Calculated properties

TaMoN₂ (#187) by DFT (r2SCAN) -> formation energy -0.8 eV per atom